Simulation summary

Hf4Ru2NiGa (R-3m, rhombohedral)
functional: SevenNet-0 (machine-learned potential)
shear modulus (Hill average): 20.95 GPa
Young's modulus (Hill average): 59.88 GPa
elastic constant C11: 194.0 GPa
elastic constant C12: 145.8 GPa
elastic constant C13: 116.1 GPa
elastic constant C33: 150.7 GPa

CuAg (Pmma, orthorhombic)
functional: MACE-MPA-0 (machine-learned potential)
shear modulus (Hill average): 21.86 GPa
Young's modulus (Hill average): 61.23 GPa
Poisson's ratio (Hill average): 0.401
longitudinal speed of sound in a polycrystal: 3.738 km/s
transverse speed of sound in a polycrystal: 1.522 km/s
elastic Debye temperature: 207.7 K